r2SCAN+rVV10 predicts that the Pt-Cu-Al compound PtCu2Al2 (space group I-42d) has a mean atomic volume of 16.6 A^3/atom.
r²SCAN gives Cu3RuO5 (space group P2/m) an electronic DOS g(EF) of 0.15 per eV per atom.